Calculated properties

Formula & Space group & Functional & Result \\
\hline
MgZnS2 & No. 115 & QSGW with the vertex & vertex-corrected QSGW band gap 4.64 eV; lowest direct QP bandgap (QSGW incl. vertex correction) 4.64 eV \\
Ta2Ni3S8 & No. 55 & DFT-HSE06 & computed lowest direct bandgap 1.25 eV; computed band-gap energy (incl. SOC) 1.09 eV \\